Calculated properties

Formula & System & Functional & Remark & Length of the Si atom's shortest bond, to Mo [Å] & Bader charge of the Si atom [e] \\
\hline
Si on Mo's site in a stack of monoclinic HfO2(010) between Mo(110) electrodes & in the electrode's outer plane at interface 1, at a site bonded to 10 Mo + 1 O, 9.4×10¹³ per cm² & r2SCAN meta-GGA & one site in one model & 2.510 & -0.59 \\